First-principles data

transition-state theory on r2SCAN+rVV10 (no better than guessing on published processes) gives the initial uptake of bis(cyclopentadienyl)ruthenium after the inhibitor acetylacetone (enol) (100 Pa; a full layer wherever it stays) on bare TiN(100) vs. amorphous SiO₂ (4.1 OH nm⁻²) (p_precursor = 10 Pa) (remark: this method missed its lab check on sticking probabilities; first steps on ideal surfaces, not a film's selectivity; one patch of a glass that a learned potential made; the slab has a lower form; this approach missed its lab check on selectivity; uptake on TiN(100) may be too low) an orders of magnitude in uptake-rate ratio, TiN(100) over SiO₂, at 150 °C of -43.4, an orders of magnitude in uptake-rate ratio, TiN(100) over SiO₂, at 250 °C of -35.9 and an orders of magnitude in uptake-rate ratio, TiN(100) over SiO₂, at 350 °C of -30.7.